Simulation summary

According to r2SCAN meta-GGA, monoclinic Bi5Sn2O12 [C2/m, No. 12] has a field gradient Vzz (Sn) of 7.91 ×10²¹ V/m² and a field gradient's asymmetry (Sn) of 0.26. According to HSE06 hybrid DFT, RbMnPO4 [P21] has a calculated least direct gap of 4.54 eV. According to r2SCAN meta-GGA, SrIrSbO6 [P-31c] has a calculated least direct gap of 0.35 eV and a calculated band gap with spin-orbit coupling of 0.00 eV. At the r2SCAN meta-GGA level, hexagonal SrNiCuSi [P-6m2, No. 187] shows a wavelength (dip in reflectance) of 530 nm and a reflectance (dip in reflectance) of 45 %.